First-principles data

Cs₂SeCl₆ (cesium hexachloroselenate) (Fm-3m) | r2SCAN+rVV10 | 5p orbital population per Cs atom (occupied states) 6.0 | normalized first moment of the occupied Cs 5p projected density of states about the VBM -5.97 eV | 4p orbital population per Se atom (occupied states) 3.0 | 3p orbital population per Cl atom (occupied states) 5.4 | normalized first moment of the occupied Cl 3p projected density of states about the VBM -1.47 eV
NaCo₂As₃O₁₀ (P-1) | r2SCAN+U | 2p orbital population per O atom (occupied states) 5.0 | normalized first moment of the occupied O 2p projected density of states about the VBM -3.50 eV
Hf3GeN (Cmcm) | DFT (r2SCAN) | 2p orbital population per N atom (occupied states) 4.1 | occupied N 2p band center relative to the Fermi level -5.27 eV
AcAmB₁₂ (P4/mmm) | DFT (r2SCAN) | 5f orbital population per Am atom (occupied states) 6.8 | occupied Am 5f band center relative to the Fermi level -0.69 eV | 2p orbital population per B atom (occupied states) 2.4 | occupied B 2p band center relative to the Fermi level -5.63 eV